Calculated properties

Crystal & Symmetry & System & Theory & Remark & Result \\
\hline
AlAu6La2 & No. 164 & (11-20) facet, 9.4 Å thick layer & DFT (PBEsol) & - & surface energy per unit area 1.0 J m⁻² \\
FeVO4 & I-4m2 & W substituting for V, 1 in 4 & DFT (r2SCAN) & doubtful & total spin magnetic moment of the cell 0.001 μ_B; maximum local spin moment 3.703 μ_B \\
Mg2YAu2 & I4/mmm & - & hybrid DFT (HSE06) & - & theoretical electronic band gap 0.0 eV \\
CoSrGe2 & No. 166 & (11-20) facet, 8.0 Å thick layer & hybrid DFT (HSE06) & doubtful & E_vac − E_F 3.5 eV \\
Na2MnSnO4 & P2/m & Fe substituting for Mn, 1 in 4 & DFT (PBEsol) & - & substitution energy 0.9 eV \\
Pd2Se3 & Cmcm & sheet, 2 layers & rVV10 & - & electron affinity 4.7 eV \\
RuAsTe & P21/c & (001) surface, 14.7 Å film & HLE16 & - & theoretical electronic band gap 0.0 eV \\
Mo2Ti & No. 227 & substitutional Mn impurity at the Mo site, 1 out of 16 & hybrid DFT (HSE06) & - & mean density of states in a window of roughly ±0.4 eV centred on E_F 0.433 states/eV per atom \\
In4Al3P2As5 & Cm & neutral Al vacancy (next to 1 As and 3 P), 56-atom cell & SOGGA & - & theoretical width of the largest electronic gap close to E_F 0.209 eV; theoretical energy of the lowest unoccupied state relative to the highest occupied state 0.000 eV \\
Co4GaAl3 & Pmmm & neutral Al vacancy (site 1 of 2), 32-atom cell, from the pure elements & hybrid DFT (HSE06) & doubtful: it includes the strain energy of another functional's geometry & energy of formation 3.3 eV \\
ZrSc3O6 & No. 11 & neutral missing Sc atom (site 1 of 3), 40 atoms/cell & r²SCAN+rVV10 & - & mean density of states in a window of roughly ±0.4 eV centred on E_F 0.056 states/eV per atom \\
MgMnIn4Se8 & R3m & - & SCAN+rVV10 & - & net spin moment 0.4 μB per atom \\
Ga2ZnTi5 & No. 12 & substitutional Al impurity at the Zn site, 1 out of 4 & r²SCAN+D3(BJ) & - & substitution energy -0.7 eV \\
InPd2Ce2 & No. 127 & - & DFT (r2SCAN) & doubtful & spin polarisation of the electronic states near the Fermi level 59.76 % \\
InAlO3 & Cmc21 & - & r²SCAN+D3(BJ) & - & formation energy from the elements -2.5 eV/atom \\
Sn3Ge4C & No. 156 & neutral missing Sn atom (site 1 of 3), 32-atom simulation cell, with respect to the elemental phases & OFR2 & doubtful: it includes the strain energy of another functional's geometry & energy of formation 1.5 eV \\
Bi2PdCs2 & No. 63 & (010) facet, 7.6 Å thick layer & hybrid DFT (HSE06) & - & theoretical direct band gap 1.245 eV \\
Al2BaSe2Te2 & No. 66 & substitutional Br impurity at the Se site, 1 out of 8 & hybrid DFT (HSE06) & - & theoretical width of the largest electronic gap close to E_F 2.443 eV; theoretical energy of the lowest unoccupied state relative to the highest occupied state 0.000 eV \\
YGe2TaO8 & I-4m2 & - & DFT (PBEsol) & - & k (193 nm) 0.900; isotropically averaged refractive index n(λ → ∞) 2.125 \\
Al3Co3Si & No. 166 & neutral Si self-interstitial, 28 atoms/cell & DFT (r2SCAN) & doubtful & total spin magnetic moment of the cell 6.549 μ_B \\
SnPd2Te3Se3 & No. 8 & neutral missing Pd atom (site 1 of 2), 27-atom simulation cell, with respect to the elemental phases & DFT (PBEsol) & doubtful: the cell, or its vacuum, may be too small for this result & energy of formation 1.6 eV \\
MoWNb2Se8 & No. 187 & neutral W on the Se site (site 3 of 4), 36-atom simulation cell, with respect to the elemental phases & rVV10 & - & energy of formation 4.5 eV \\
NiHg2TeO6 & No. 148 & neutral Te on the Hg site, 40 atoms/cell & DFT (r2SCAN) & not the ground state & theoretical width of the largest electronic gap close to E_F 0.383 eV; theoretical energy of the lowest unoccupied state relative to the highest occupied state 0.379 eV \\
Sc4CNSe2 & No. 10 & neutral N on the C site, 32 atoms/cell & DFT (PBEsol) & - & mean density of states in a window of roughly ±0.4 eV centred on E_F 0.306 states/eV per atom \\